AlAs (F-43m) at 6.25% Be occupancy of the Al site (1.4×10²¹ Be atoms per cm³), non-SOC calculation, ordered array of neutral impurities, host at its undoped r2SCAN lattice constants by HSE06 on r2SCAN geometries (remark: this method missed its lab check) -> calculated hole-induced band gap change in the pristine host (jellium model, equal carrier density) 0.020 eV, optical effective mass of the undoped host with the same number of holes in a jellium background 0.554 m0, unscreened plasma energy of the pristine host with as many holes and a uniform compensating background charge 1.84 eV
MgZnO₂ (Pmc21) with Al replacing 12.5% of the Mg atoms, i.e. 2.6×10²¹ Al atoms per cm³, periodically doped ordered alloy, neutral impurities, r2SCAN cell parameters from before doping, excluding SOC by r2SCAN meta-GGA (remark: the same calculation in HSE06 missed its lab check) -> calculated change in Eg on adding as many electrons to the undoped host in jellium -0.062 eV, optical band gap widening (undoped host, same electron concentration, jellium background) 1.539 eV, optical effective mass of the undoped host with the same number of electrons added in a jellium background 0.599 m0, unscreened plasma frequency of the undoped host with the same number of electrons in a jellium background 2.47 eV
AlSb (F-43m) with Ge on 3.12% of the Sb sites (5.4×10²⁰ cm⁻³), periodic array of neutral dopants, at the undoped r2SCAN+rVV10 lattice, no spin-orbit coupling by HSE06 on r2SCAN geometries (remark: this method missed its lab check) -> calculated hole-induced band gap change in the pristine host (jellium model, equal carrier density) 0.001 eV, optical effective mass of the undoped host with the same number of holes in a jellium background 0.412 m0, unscreened plasma energy of the pristine host with as many holes and a uniform compensating background charge 1.34 eV
R3m InGaZnO₄ with Nb substituted for 4% of the Ga atoms (4.9×10²⁰ cm⁻³), Ga and Zn on separate crystal planes, periodically arranged neutral dopants, cell fixed to the undoped r2SCAN one, site point group m, spin-orbit interaction omitted by r2SCAN meta-GGA (remark: the same calculation in HSE06 missed its lab check) -> calculated change in Eg on adding as many electrons to the undoped host in jellium -0.002 eV, optical band gap widening (undoped host, same electron concentration, jellium background) 1.145 eV, optical effective mass of the undoped host with the same number of electrons added in a jellium background 0.413 m0, unscreened plasma frequency of the undoped host with the same number of electrons in a jellium background 1.81 eV
γ-InSe (R3m) with P on 6.25% of the Se sites (1.1×10²¹ cm⁻³), bulk layered crystal, periodic array of neutral dopants, site beside 3 In (in its layer's lower half, along z), at the undoped r2SCAN+rVV10 lattice, site symmetry 3m, no spin-orbit coupling by TASK on r2SCAN+rVV10 geometries (remark: the same calculation in HSE06 missed its lab check; another form is close in energy, and other methods may prefer it) -> calculated hole-induced band gap change in the pristine host (jellium model, equal carrier density) 0.036 eV, optical gap widening in a charged cell of the undoped host with as many holes and a uniform negative background 0.928 eV, optical effective mass of the undoped host with the same number of holes in a jellium background 0.699 m0, unscreened plasma energy of the pristine host with as many holes and a uniform compensating background charge 1.45 eV
InAlP₂ (space group P-4m2) with 12.5% of the Al atoms replaced by Be (1.4×10²¹ cm⁻³), periodically doped ordered alloy, neutral impurities, r2SCAN cell parameters from before doping, excluding SOC by HSE06 on r2SCAN geometries (remark: this method missed its lab check) -> calculated hole-induced band gap change in the pristine host (jellium model, equal carrier density) 0.011 eV, optical effective mass of the undoped host with the same number of holes in a jellium background 0.664 m0, unscreened plasma energy of the pristine host with as many holes and a uniform compensating background charge 1.68 eV
GaSb (F-43m) at 6.25% Te occupancy of the Sb site (1.1×10²¹ Te atoms per cm³), periodically repeated neutral impurity, at the pure host's r2SCAN+rVV10 lattice constants, SOC not included by LAK on r2SCAN geometries (remark: the same calculation in HSE06 missed its lab check) -> calculated change in Eg on adding as many electrons to the undoped host in jellium -0.008 eV
AlP (F-43m) at 6.25% Cd occupancy of the Al site (1.5×10²¹ Cd atoms per cm³), non-SOC calculation, ordered array of neutral impurities, host at its undoped r2SCAN lattice constants by r2SCAN meta-GGA (remark: the same calculation in HSE06 missed its lab check) -> calculated hole-induced band gap change in the pristine host (jellium model, equal carrier density) 0.053 eV, optical effective mass of the undoped host with the same number of holes in a jellium background 0.672 m0, unscreened plasma energy of the pristine host with as many holes and a uniform compensating background charge 1.77 eV
bulk InSb (F-43m) in which 3.12% of the antimony sites are occupied by silicon (impurity density 4.5×10²⁰ cm⁻³), periodically repeated neutral impurity, at the pure host's r2SCAN+rVV10 lattice constants, SOC not included by HSE06 on r2SCAN geometries (remark: this method missed its lab check) -> calculated hole-induced band gap change in the pristine host (jellium model, equal carrier density) -0.012 eV, optical gap widening in a charged cell of the undoped host with as many holes and a uniform negative background 0.392 eV, optical effective mass of the undoped host with the same number of holes in a jellium background 0.369 m0, unscreened plasma energy of the pristine host with as many holes and a uniform compensating background charge 1.30 eV
bulk CdTe (F-43m) in which 6.25% of the cadmium sites are occupied by copper (impurity density 9.0×10²⁰ cm⁻³), periodically repeated neutral impurity, at the pure host's r2SCAN+rVV10 lattice constants, SOC not included by LAK on r2SCAN geometries (remark: the same calculation in HSE06 missed its lab check) -> calculated hole-induced band gap change in the pristine host (jellium model, equal carrier density) 0.014 eV, optical gap widening in a charged cell of the undoped host with as many holes and a uniform negative background 0.385 eV, optical effective mass of the undoped host with the same number of holes in a jellium background 0.649 m0, unscreened plasma energy of the pristine host with as many holes and a uniform compensating background charge 1.39 eV
bulk InP (F-43m) in which 1.56% of the indium sites are occupied by calcium (impurity density 3.1×10²⁰ cm⁻³), periodically repeated neutral impurity, at the pure host's r2SCAN+rVV10 lattice constants, SOC not included by r2SCAN meta-GGA (remark: the same calculation in HSE06 missed its lab check) -> calculated hole-induced band gap change in the pristine host (jellium model, equal carrier density) 0.006 eV, optical gap widening in a charged cell of the undoped host with as many holes and a uniform negative background 0.219 eV, optical effective mass of the undoped host with the same number of holes in a jellium background 0.497 m0, unscreened plasma energy of the pristine host with as many holes and a uniform compensating background charge 0.922 eV
V-doped Ge (Fd-3m, 6.8×10²⁰ cm⁻³, 1.56 at.% substitutional V), non-SOC calculation, ordered array of neutral impurities, host at its undoped r2SCAN lattice constants, conduction band edge defined at L by TASK on r2SCAN geometries (remark: the same calculation in HSE06 missed its lab check; the band edge that is followed isn't the host's outermost in this method) -> calculated hole-induced band gap change in the pristine host (jellium model, equal carrier density) 0.008 eV